ωB97M-V/SMD//B3LYP-D4 with no outer waters predicts that the aqueous conversion of [In(C8H5O4)(OH)(H2O)4]⁺ (octahedral, singlet, ligand bound by 1 carboxyl O, protonated at carboxyl O) to [In(C8H5O4)(OH)(H2O)3]⁺ (octahedral, singlet, ligand bound by 2 carboxyl O, protonated at carboxyl O) (balanced by liquid water; ligand, in any protonation state: phthalate) (remark: not checked against measurements) has a standard Gibbs free energy change at 25 °C of -2.6 kJ/mol.